First-principles data

Crystal  System  Functional  Remark  Result
initially clean diamond(100)-(2×1) with symmetric dimers after adsorption of 15.8 Cl atoms per nm²  reaction HCl(g) → Cl(surface) + 1/2 H2(g), 1.01 nm² cell  r²SCAN+rVV10  this method missed its lab check on metals; a rebuilt layer, which a real surface needn't reach; r2SCAN+rVV10's magnetism here may be an artefact  cumulative average reaction energy up to this coverage, starting from zero -0.11 eV
N-covered CoSi2(111), Si-Co-Si trilayer terminated (3.6 N per nm², starting from the bare surface)  reaction 1/2 N2(g) → N(surface), 1.10 nm² cell  rev-vdW-DF2//r²SCAN+rVV10  not checked against measurements; a rebuilt layer, which a real surface needn't reach; this coverage is unstable against its neighbours, or a lower structure was missed  cumulative average reaction energy up to this coverage, starting from zero -0.30 eV; ΔEr averaged over the coverage interval starting at 0.9 nm⁻² and ending at this coverage -0.38 eV
Br/InP(110) with 16.3 Br atoms nm⁻² adsorbed on the originally clean surface  reaction 1/2 Br2(g) → Br(surface), 1.47 nm² cell  RPBE//r²SCAN+rVV10  r2SCAN+rVV10 missed its lab check on metals; a lower structure may exist; a rebuilt layer, which a real surface needn't reach  cumulative average reaction energy up to this coverage, starting from zero -0.78 eV; ΔEr averaged over the coverage interval starting at 12.2 nm⁻² and ending at this coverage -0.25 eV
initially clean Si(111)-(2×2) adatom–rest-atom surface after adsorption of 2.6 Br atoms per nm²  reaction HBr(g) → Br(surface) + 1/2 H2(g), 1.53 nm² cell  r²SCAN+rVV10  this method missed its lab check on metals  cumulative average reaction energy up to this coverage, starting from zero -1.93 eV